* BaCaZr₂O₆ (space group I4̄2m, No. 121): rigid-ion Morse (force field) lowest optical phonon at the zone centre (negative if imaginary) -75.65 cm⁻¹
* Al₂SeS (space group P6̄m2, No. 187), +2.4% equibiaxial strain in (0001), other strain components zero: PBE+D3(BJ) lowest optical phonon at the zone centre (negative if imaginary) 24.77 cm⁻¹, mean electronic relative permittivity 6.109
* half-Heusler YPdBi (space group F4̄3m, No. 216): GGA-PBE lowest optical phonon at the zone centre (negative if imaginary) 122.1 cm⁻¹
* ThO₂ (space group Fm3̄m, No. 225), shear strain of +3.6% between the [001] and [110] directions: PET-MAD-S 1.6 (machine-learned potential) lowest optical phonon at the zone centre (negative if imaginary) 255.1 cm⁻¹
* CdMgSe₂ (space group P3m1, No. 156): LDA (remark: doubtful) lowest optical phonon at the zone centre (negative if imaginary) 35.63 cm⁻¹
* WS₂, 2D form, under an in-plane biaxial strain of +1.5%: revPBE lowest optical phonon at the zone centre (negative if imaginary) 276.8 cm⁻¹
* ST12 Si: GGA-PBE lowest optical phonon at the zone centre (negative if imaginary) 103.6 cm⁻¹, mean electronic relative permittivity 23.09, long-wavelength refractive index (mean over directions) 4.805; vs lab value: Si (Fd-3m): electronic permittivity = 11.9 (300 K); Si (diamond, Fd-3m): refractive index = 3.4 (300 K)
* GeSc2Se2Te2 (space group Imm2): PET-OMAD-S (machine-learned potential) lowest optical phonon at the zone centre (negative if imaginary) -82.10 cm⁻¹
* Ga₂TeSe (space group R3m, No. 160), (0001) biaxial strain, ε = +1%: SevenNet-0+D3(BJ) (machine-learned potential) lowest optical phonon at the zone centre (negative if imaginary) 34.19 cm⁻¹
* wurtzite AlN, under 12 GPa: r2SCAN+D4 lowest optical phonon at the zone centre (negative if imaginary) 250.0 cm⁻¹, mean electronic relative permittivity 4.116, long-wavelength refractive index (mean over directions) 2.029, birefringence (extraordinary less ordinary index) 0.049; vs lab value: AlN (P63mc) at ambient pressure: electronic permittivity = 4.6, refractive index = 2.15 (at 413.3 nm)
* CuAlS₂ (space group P6₃/mmc, No. 194): GGA-PBEsol lowest optical phonon at the zone centre (negative if imaginary) 22.26 cm⁻¹, mean electronic relative permittivity 7.086, long-wavelength refractive index (mean over directions) 2.662; vs lab value: CuAlS2 (chalcopyrite, I-42d): refractive index = 2.4
* TaNb₂C₃ (space group Cm, No. 8): SevenNet-0 (machine-learned potential) lowest optical phonon at the zone centre (negative if imaginary) 82.82 cm⁻¹
* InTe (space group P6₃/mmc, No. 194), +1.5% axial strain in the [112̄0] direction: PBE+D3(BJ) lowest optical phonon at the zone centre (negative if imaginary) 16.51 cm⁻¹
* ZrO2 (space group P42/nmc), -3% uniaxial strain along [001]: GGA-PBEsol lowest optical phonon at the zone centre (negative if imaginary) 141.7 cm⁻¹
* hcp Cu (space group P6₃/mmc, No. 194), (0001) biaxial strain, ε = -1%: GGA-PBE lowest optical phonon at the zone centre (negative if imaginary) 111.1 cm⁻¹
* cubic SrHfO₃ (space group Pm3̄m, No. 221), under 5 GPa: RPBE lowest optical phonon at the zone centre (negative if imaginary) 60.69 cm⁻¹
* SnS (space group Pnma, No. 62), under uniaxial strain of +2% in the [001] direction, other dimensions fixed: GGA-PBEsol lowest optical phonon at the zone centre (negative if imaginary) 39.10 cm⁻¹
* CuInAl (space group F4̄3m, No. 216), fixed AuInAl cell: GGA-PBE lowest optical phonon at the zone centre (negative if imaginary) 128.2 cm⁻¹
* Mg₅S₃SeTe (space group R3m, No. 160): PET-OMat-S (machine-learned potential) lowest optical phonon at the zone centre (negative if imaginary) 34.40 cm⁻¹
* hcp Y (space group P63/mmc): r²SCAN lowest optical phonon at the zone centre (negative if imaginary) 86.55 cm⁻¹
* wurtzite SnC: r²SCAN lowest optical phonon at the zone centre (negative if imaginary) 101.9 cm⁻¹
* SiGe (space group P3m1): Tersoff (force field) lowest optical phonon at the zone centre (negative if imaginary) 103.9 cm⁻¹
* Hg₄Se₃Te (space group Pmm2, No. 25): PET-MAD-S 1.6 (machine-learned potential) lowest optical phonon at the zone centre (negative if imaginary) 20.29 cm⁻¹
* Ga₂S₂Se (space group Imm2, No. 44), (100) biaxial strain, ε = +1.2%: PET-MAD-S 1.6 (machine-learned potential) lowest optical phonon at the zone centre (negative if imaginary) 54.83 cm⁻¹
* TiNi₂Zn (space group Pmmm, No. 47): optB88-vdW lowest optical phonon at the zone centre (negative if imaginary) 158.5 cm⁻¹
* TaNb₃N₄ (space group Pmm2, No. 25): PET-OMAD-S (machine-learned potential) lowest optical phonon at the zone centre (negative if imaginary) 107.2 cm⁻¹
* K₂ClBr (space group R3̄m, No. 166), (0001) biaxial strain, ε = -1%: MACE-MPA-0+D3(BJ) (machine-learned potential) lowest optical phonon at the zone centre (negative if imaginary) 84.61 cm⁻¹
* CaHgBi (space group F4̄3m, No. 216), fixed CaAuBi cell: r²SCAN lowest optical phonon at the zone centre (negative if imaginary) 103.5 cm⁻¹
* Ga₂AlBN₄ (space group Cm, No. 8): GGA-PBEsol lowest optical phonon at the zone centre (negative if imaginary) 143.3 cm⁻¹, mean electronic relative permittivity 5.500, long-wavelength refractive index (mean over directions) 2.345
* tetrataenite (NiFe): BLYP lowest optical phonon at the zone centre (negative if imaginary) 179.5 cm⁻¹
* alpha-SnO (space group P4/nmm): r2SCAN+rVV10 lowest optical phonon at the zone centre (negative if imaginary) 117.0 cm⁻¹
* Ge3Si (space group R-3m), +1.5% biaxial strain in the (0001) plane, other dimensions held: GGA-PBE lowest optical phonon at the zone centre (negative if imaginary) 53.98 cm⁻¹